Simulation summary

monoclinic ordered PtS0.25Se1.75 (Pm, monoclinic), substitutional As impurity at the Se site (AsSe) (site 5 of 5), As doping level: 14.3% / r2SCAN+rVV10 / density of states N(E) averaged over approximately EF ± 0.4 eV: 0.201 states/eV per atom
rhombohedral NbSTe (R3m, rhombohedral), freestanding sheet, 1-layer / MS2 / density of states N(E) averaged over approximately EF ± 0.2 eV: 1.100 states/eV per atom
beta-Ge3N4 (P63/m), (0001) surface, 4.6 Å film / LDA (remark: doubtful: it includes the strain energy of another functional's geometry) / γ_surf: 2.40 J m-2
tetragonal RhBaSrO4 (I4mm, tetragonal) / PBEsol (remark: doubtful) / spin polarization near EF: -13.58 % / maximum local spin moment: 0.288 Bohr magnetons
bcc Fe (Im-3m), (001) surface, 9.9 Å film / PBE / γ_surf: 2.52 J m-2; vs observed: Fe (Im-3m): mean surface energy 2 J/m²
tetragonal ordered ZnS0.8Te0.2 (I-4m2, tetragonal) / PBE / lowest zone-center optical phonon frequency (negative if imaginary): 48.98 cm⁻¹
rhombohedral Nb2LiNaO6 (R3, rhombohedral), substitutional N impurity at the O site (NO) (4-fold site), 1 of 24 replaced / r2SCAN / substitution energy: 5.35 eV
orthorhombic In5NP3As (Imm2, orthorhombic), (010) surface, film thickness 6.1 Å / LDA / EA: 4.94 eV